Computed values

At the DFT-r2SCAN level, TbBi2O4I (P4/mmm) shows a highest polar longitudinal frequency of 515 cm-1.
At the r²SCAN with spin–orbit coupling level, AlCd₂AgTe₄ (I4̄2m, tetragonal) shows a undoped conductivity over relaxation time (900 K) of 0.0019 ×10¹⁸ per Ω m s.
At the DFT-r2SCAN level, PdYF₅ (P1̄, triclinic) shows a mean phonon frequency (Y) of 190 cm-1, a mean phonon frequency (Pd) of 183 cm-1 and a mean phonon frequency (F) of 279 cm-1.
According to r²SCAN+rVV10, C₈H₁₀N₂ (P2₁/c, monoclinic) has a vibrational free energy (50 K) of 229 meV/atom, a vibrational free energy (100 K) of 228 meV/atom, a vibrational free energy (200 K) of 223 meV/atom, a vibrational free energy (298 K) of 215 meV/atom, a vibrational free energy (600 K) of 174 meV/atom and a vibrational free energy (1000 K) of 85 meV/atom.
According to DFT-r2SCAN, Cu₄BaS₃ (Cmcm, orthorhombic) (remark: has imaginary modes) has a most imaginary phonon frequency of -24 cm-1.
According to DFT-r2SCAN, zinc sulphide (P3m1, trigonal) has a rms displacement at 298 K (Zn, c) of 0.103 Å, a rms displacement at 298 K (Zn, perpendicular to c) of 0.102 Å, a rms displacement at 298 K (S, c) of 0.090 Å and a rms displacement at 298 K (S, perpendicular to c) of 0.090 Å.
At the HSE06 with spin–orbit coupling level, p-type carriers in beta-yttrium pyrosilicate (C2/m, monoclinic) shows a highest power factor over relaxation time (300 K) of 13 ×10¹⁰ W/(m K² s), a highest power factor over relaxation time (600 K) of 23 ×10¹⁰ W/(m K² s) and a highest power factor over relaxation time (900 K) of 26 ×10¹⁰ W/(m K² s).
According to DFT-r2SCAN, thorutite (thorium titanate) (at 300 K) has a median free path (heat carriers) of 25 nm, a median speed (heat carriers) of 2.9 km/s and a median lifetime (heat carriers) of 9.7 ps.
According to HSE06 with spin–orbit coupling, holes in Ba3CaSb2O9 (C2/c) (remark: The holes are so heavy that they may hop rather than move in bands, which the calculation assumes) has a Seebeck coefficient at 600 K (doping 1e+18 per cm³) of 822 μV/K, a Seebeck coefficient at 600 K (doping 1e+19 per cm³) of 623 μV/K, a Seebeck coefficient at 600 K (doping 1e+20 per cm³) of 425 μV/K and a Seebeck coefficient at 600 K (doping 1e+21 per cm³) of 229 μV/K.
According to r²SCAN with spin–orbit coupling, mobile electrons in GaZn₃B₆PO₁₂ (R3m, rhombohedral) has a Seebeck coefficient at 600 K (doping 1e+18 per cm³) of -521 μV/K, a Seebeck coefficient at 600 K (doping 1e+19 per cm³) of -325 μV/K, a Seebeck coefficient at 600 K (doping 1e+20 per cm³) of -149 μV/K and a Seebeck coefficient at 600 K (doping 1e+21 per cm³) of -66 μV/K.
At the DFT-r2SCAN level, BaBiPtO6 (P312) shows a mean phonon frequency of 307 cm-1, a Debye temperature of the mean phonon frequency of 589 K, a widest phonon gap of 54 cm-1, a zero point energy of 57.1 meV/atom and an isochoric specific heat at 298 K of 0.283 J/(g K).
At the DFT-r2SCAN level, olivine-type TbNaGeO₄ shows a rms displacement at 298 K (Ge, a) of 0.068 Å, a rms displacement at 298 K (Ge, b) of 0.076 Å, a rms displacement at 298 K (Ge, c) of 0.068 Å, a rms displacement at 298 K (O, a) of 0.089 Å, a rms displacement at 298 K (O, b) of 0.094 Å and a rms displacement at 298 K (O, c) of 0.087 Å.